Computed values

WAu2Ni2 in C2/m, in the unit cell of WPt2Ni2 / r2SCAN / mean distance to the nearest neighbour: 2.559 Å / mean distance from the Au site to its 12 nearest neighbours: 2.687 Å
AgCoI4 in C2 / PBEsol / volume: 34 Å³/atom
MgZn5S3Te3 in P3m1 / PET-OMAD-S+D3(BJ) (machine-learned potential) / lowest optical phonon at the zone centre (negative if imaginary): 26.82 cm⁻¹
Zr4N5 in I4/m, -0.8% biaxial strain parallel to (001) / PBEsol / theoretical band gap: 0.0 eV
Mg2Hg3S4Se in I-4m2 / TASK / mean electron mass: 0.22 m_e
SrMgGa4 in P6/mmm / r2SCAN / energy of formation: -0.4 eV/atom
Hg2Mg3S4Se in R3m, in the unit cell of Pb2Mg3S4Se / mBJ / hole mass (harmonic mean over directions): 0.577 m_e
U2N2Te in I4/mmm, applied [100]–[001] shear of +5.4% / PBEsol / density of states within about 0.2 eV of the Fermi level: 1.453 states/eV per atom / spin polarisation near the Fermi level: 97.80 % / largest spin moment on one atom: 1.455 μB / energy relative to the unstrained cell: 6.384 meV/atom / shear stress: 2.075 GPa
YRhC in P4_2/mmc / HSE06 / volume: 16 Å³/atom
magnesium orthotitanate (Mg2TiO4) in Imma, -2.4% biaxial strain parallel to (010) / PBEsol / energy relative to the unstrained cell: 11.25 meV/atom / mean in-plane stress, positive in tension: -6.830 GPa
VCu3 in Pm-3m / HSE06 / density of states within about 0.2 eV of the Fermi level: 0.224 states/eV per atom / spin polarisation near the Fermi level: -17.84 % / elastic constant C11: 143.6 GPa / elastic constant C12: 96.01 GPa / elastic constant C44: 63.02 GPa / largest spin moment on one atom: 2.769 μB
V2CoIrSi2 in P-4m2, [110] axis strained uniaxially by -1% / PET-MAD-S 1.6 (machine-learned potential) / energy relative to the unstrained cell: 0.935 meV/atom / uniaxial stress, positive in tension: -2.190 GPa
Ta2Nb2SiC2 in R3m, +2.4% biaxial strain in the (0001) plane / MS2 / density of states within about 0.2 eV of the Fermi level: 0.510 states/eV per atom
In3GaN4 in P3m1 / MACE-MPA-0 (machine-learned potential) (remark: without LO-TO splitting) / top optical phonon: 617 cm-1
SnSi2O6 in C222, +2.4% biaxial strain in (001), no Poisson relaxation / r2SCAN / mean electron mass: 0.61 m_e
Rb2TiBrCl5 in I4mm, uniaxial [110] strain of +2.25%, laterally clamped / AM05 / theoretical smallest direct gap: 1.876 eV
Cr2AgSe4 in Fd-3m, tetrahedral spin order / PBEsol / largest spin moment on one atom: 2.687 μB / energy relative to the parallel start: 113.8 meV per Cr atom / density of states within about 0.4 eV of the Fermi level: 0.559 states/eV per atom
Hg4ZnSeTe4 in I-4m2, -2% biaxial strain parallel to (001) / r2SCAN / strain normal to the (001) plane: 2.639 %
ReNCl in P4/nmm / PBEsol / density of states within about 0.2 eV of the Fermi level: 0.810 states/eV per atom / spin polarisation near the Fermi level: -1.92 % / largest spin moment on one atom: 0.346 μB
thortveitite-type scandium pyrogermanate, 3 GPa / HSE06 / longest distance from Sc to its first shell of neighbours: 2.170 Å / change in volume: -1.865 %
TiNbAs in P4/nmm / r2SCAN / volume: 16 Å³/atom
Ti3Se4Te2 in P3m1, 3 GPa / PBEsol+DMFT / largest lasting moment of a d shell in the paramagnet: 0.122 μB / largest instantaneous moment of a d shell: 1.581 μB / mass enhancement of the quasiparticles: 1.117
TiFe2Cd in P4/mmm / MS1 (remark: doubtful) / net moment: 0.8 μB/atom
Pt6ZnSb in P4/mmm / PBEsol / volume: 15 Å³/atom
Zn3InAlSe6 in R3 / r2SCAN+D3(BJ) / mean electron mass: 0.17 m_e
W2RuCo5 in Amm2, [010] axis strained uniaxially by +1.5% / PBEsol / volume: 12 Å³/atom
copper(I) telluride (Cu2Te) in P2_1/c / HSE06+D3(BJ) / volume: 17 Å³/atom
Sn3S2SeTe3 in R3 / LDA (remark: doubtful: it includes the strain energy of another functional's geometry) / energy of formation: -0.2 eV/atom
Ni4Cu3 in I4/mmm, in the unit cell of Zn4Cu3 / PBEsol / mean distance to the nearest neighbour: 2.508 Å / mean distance from the Ni site to its 14 nearest neighbours: 2.694 Å
Mg2Ge3 in C2/m / HSE06 / density of states within about 0.2 eV of the Fermi level: 0.306 states/eV per atom
Co3PtCu4 in P2/m, -1.6% biaxial strain parallel to (001) / PBEsol / theoretical band gap: 0.0 eV
Ti3Ni2Cu2Al in Pmm2 / PET-OMat-S (machine-learned potential) / lowest optical phonon at the zone centre (negative if imaginary): 49.04 cm⁻¹